Computed values

[HSE06 hybrid DFT] MoSi2, (101)-oriented film, about 12 Å thick: work function = 5.06 eV
[DFT-LDA] InSn5 (space group Cmmm), (010) surface, 14.4 Å film (remark: doubtful): work function = 4.24 eV